rev-vdW-DF2 predicts that atomic O adsorbed on bare CoSi2(111), ending in a Si-Co-Si trilayer (areal density of adsorbates: 0.91 nm⁻²) (remark: a bond of the surface opens) has a shortest bond from adsorbate O to surface Si of 1.73 Å.

r2SCAN+rVV10 predicts that atomic O adsorbed on α-quartz SiO2(0001) with 9.7 geminal silanols per nm² (areal density of adsorbates: 0.70 nm⁻²) (remark: at best metastable, as a reacted form is lower in r2SCAN+rVV10; a bond of the surface opens) has a shortest bond from adsorbate O to surface Si of 1.67 Å and a shortest bond from adsorbate O to surface O of 1.49 Å.

rev-vdW-DF2 predicts that SiClOH adsorbed on Si-terminated hexagonal MoSi2(10-11) has a shortest bond from adsorbate O to surface Si of 1.85 Å, a shortest bond from adsorbate Si to surface Mo of 2.53 Å, a shortest bond from adsorbate Si to surface Si of 2.74 Å, a O-H bond length within the adsorbate of 0.98 Å, a O-Si bond length within the adsorbate of 1.87 Å and a Si-Cl bond length within the adsorbate of 2.09 Å.

rev-vdW-DF2 gives CH3N(CH3)CHCH(CH3)O on the mixed nickel/silicon-terminated NiSi (111) surface a shortest bond from adsorbate O to surface Si of 1.67 Å, a shortest bond from adsorbate C to surface Si of 2.00 Å, a shortest bond from adsorbate N to surface Si of 2.06 Å, a longest C-C bond length within the adsorbate of 1.53 Å, a C-O bond length within the adsorbate of 1.43 Å and a longest C-N bond length within the adsorbate of 1.54 Å.

rev-vdW-DF2 gives atomic O adsorbed on Ru/Si-terminated CsCl-type RuSi(110) a shortest bond from adsorbate O to surface Si of 1.66 Å and a shortest bond from adsorbate O to surface Ru of 2.16 Å.